DFT results

DFT-PBEsol run on rhombohedral N5Nb4Zr in R-3m finished: ρ = 8.253 g/cc, mean NN distance = 2.196 angstrom, a-axis length = 3.118 angstrom, unit cell dimension c = 38.20 angstrom, ⟨d⟩ from the Nb site to its 6 NNs = 2.196 angstrom
DFT-PBE run on orthorhombic F4FeNi in Cmmm finished: ρ = 4.380 g/cc, mean NN distance = 2.011 angstrom, a-axis length = 6.667 angstrom, lattice parameter b = 6.754 angstrom, unit cell dimension c = 3.208 angstrom, ⟨d⟩ from the Ni site to its 6 NNs = 2.068 angstrom
DFT-PBEsol run on monoclinic Cd3S2Se in P2/m finished: ρ = 6.495 g/cc, mean NN distance = 2.709 angstrom, a-axis length = 6.706 angstrom, lattice parameter b = 3.862 angstrom, unit cell dimension c = 9.483 angstrom, conventional unit cell angle β = 90.01 °
rev-vdW-DF2 run on TaWO4 in P-6m2 finished: ρ = 9.883 g/cc, mean NN distance = 2.066 angstrom, a-axis length = 2.900 angstrom, unit cell dimension c = 9.889 angstrom, ⟨d⟩ from the O site to its 3 NNs = 2.066 angstrom
rev-vdW-DF2 run on FeBr3 in R-3 (remark: not the ground state) finished: ρ = 4.546 g/cc, mean NN distance = 2.546 angstrom, a-axis length = 6.387 angstrom, unit cell dimension c = 18.33 angstrom, ⟨d⟩ from the Fe site to its 6 NNs = 2.547 angstrom; vs lab value: density = 4.5 g/cm³ (hexagonal), a = 6.42, c = 18.4 Å (α-TiCl3 type, X-ray diffraction)
DFT-PBEsol run on cubic FeNi in Pm-3m finished: ρ = 8.625 g/cc, mean NN distance = 2.429 angstrom, a-axis length = 2.804 angstrom, smallest separation between any nickel atom and another atom = 2.429 angstrom; vs lab value: FeNi (tetrataenite, P4/mmm): density = 8.275 g/cm³ (calculated from cell)
DFT-PBEsol run on cubic FeLa2S6V in Fm-3m finished: ρ = 5.121 g/cc, mean NN distance = 2.441 angstrom, a-axis length = 9.079 angstrom, ⟨d⟩ from the V site to its 6 NNs = 2.299 angstrom
rev-vdW-DF2 run on rhombohedral ordered Ge0.2Sn0.8C in R3m finished: ρ = 5.926 g/cc, mean NN distance = 1.910 angstrom, a-axis length = 3.368 angstrom, unit cell dimension c = 52.00 angstrom, mean first-shell distance ⟨R⟩ for the Sn site = 2.249 angstrom
DFT-PBE run on L12 Pd3Sn finished: ρ = 11.03 g/cc, mean NN distance = 2.856 angstrom, a-axis length = 4.040 angstrom, ⟨d⟩ from the Pd site to its 12 NNs = 2.856 angstrom; vs lab value: a = 3.976 Å (L1_2)
DFT-PBE run on CrNbO4 in I-4m2 finished: ρ = 4.734 g/cc, mean NN distance = 1.991 angstrom, a-axis length = 3.913 angstrom, unit cell dimension c = 9.571 angstrom, ⟨d⟩ from the Cr site to its 6 NNs = 2.002 angstrom
PBE+D3(BJ) run on NbWSSe3 in P3m1 finished: ρ = 7.616 g/cc, mean NN distance = 2.522 angstrom, a-axis length = 3.312 angstrom, unit cell dimension c = 12.52 angstrom, ⟨d⟩ from the Nb site to its 6 NNs = 2.574 angstrom
DFT-PBE run on Mg2SSe in F-43m finished: ρ = 2.660 g/cc, mean NN distance = 2.505 angstrom, a-axis length = 11.68 angstrom
DFT-PBEsol run on orthorhombic Al4Mo in Immm finished: ρ = 3.857 g/cc, mean NN distance = 2.525 angstrom, a-axis length = 4.269 angstrom, lattice parameter b = 5.559 angstrom, unit cell dimension c = 7.397 angstrom, ⟨d⟩ from the Al site to its 7 NNs = 2.660 angstrom; vs lab value: Al4Mo (Cm): density = 4.287 g/cm³ (X-ray)
DFT-PBEsol run on LiNbP3O10H in C2 finished: ρ = 2.251 g/cc, mean NN distance = 1.539 angstrom, a-axis length = 9.436 angstrom, lattice parameter b = 9.342 angstrom, unit cell dimension c = 6.433 angstrom, conventional unit cell angle β = 113.0 °
PBE+D3(BJ) run on trigonal ordered HfS1.5Se0.5 in P3m1 finished: ρ = 6.654 g/cc, mean NN distance = 2.581 angstrom, a-axis length = 3.541 angstrom, unit cell dimension c = 12.23 angstrom, ⟨d⟩ from the Hf site to its 6 NNs = 2.593 angstrom
DFT-PBEsol run on Al3Nb3As8 in P-6 finished: ρ = 4.935 g/cc, mean NN distance = 2.460 angstrom, a-axis length = 9.867 angstrom, unit cell dimension c = 3.827 angstrom, ⟨d⟩ from the Nb site to its 5 NNs = 2.572 angstrom
DFT-PBEsol run on orthorhombic AlAs3In2 in C222_1 finished: ρ = 5.089 g/cc, mean NN distance = 2.520 angstrom, a-axis length = 5.943 angstrom, lattice parameter b = 17.80 angstrom, unit cell dimension c = 5.940 angstrom
rev-vdW-DF2 run on orthorhombic BiO6Sr2Ta in Pmm2 finished: ρ = 6.519 g/cc, mean NN distance = 2.103 angstrom, a-axis length = 3.984 angstrom, lattice parameter b = 7.763 angstrom, unit cell dimension c = 5.444 angstrom, ⟨d⟩ from the Sr site to its 6 NNs = 2.697 angstrom
DFT-PBE run on Ti3TaSi8 in Cm finished: ρ = 5.239 g/cc, mean NN distance = 2.506 angstrom, a-axis length = 7.093 angstrom, lattice parameter b = 7.203 angstrom, unit cell dimension c = 7.042 angstrom, conventional unit cell angle β = 104.6 °
DFT-PBEsol run on rock-salt titanium mononitride in Fm-3m, biaxial ε_∥ = +1%, (001) plane finished: ρ = 5.436 g/cc, mean NN distance = 2.094 angstrom, shortest N–neighbor distance in the first coordination shell = 2.094 angstrom, first-shell N bond distance (max.) = 2.124 angstrom, ε_zz (z normal to the (001) plane) = -0.418 %; vs lab value: unstrained TiN (cubic, Fm-3m): density = 5.39 g/cm³ (298 K, from lattice constants)
rev-vdW-DF2 run on hexagonal GeMgSeTe in P-6m2 finished: ρ = 3.695 g/cc, mean NN distance = 2.662 angstrom, a-axis length = 4.714 angstrom, unit cell dimension c = 14.17 angstrom, ⟨d⟩ from the Mg site to its 3 NNs = 2.722 angstrom
DFT-PBEsol run on Al3V2As3 in R32 finished: ρ = 5.528 g/cc, mean NN distance = 2.543 angstrom, a-axis length = 6.843 angstrom, unit cell dimension c = 9.057 angstrom, ⟨d⟩ from the Al site to its 14 NNs = 2.893 angstrom
PBE+D3(BJ) run on hexagonal AsB4N3 in P-6m2 finished: ρ = 2.914 g/cc, mean NN distance = 1.617 angstrom, a-axis length = 2.801 angstrom, unit cell dimension c = 13.43 angstrom, ⟨d⟩ from the As site to its 3 NNs = 1.617 angstrom
DFT-PBE run on cubic CoNi3V8 in Pm-3m finished: ρ = 6.151 g/cc, mean NN distance = 2.400 angstrom, a-axis length = 5.577 angstrom, ⟨d⟩ from the V site to its 4 NNs = 2.415 angstrom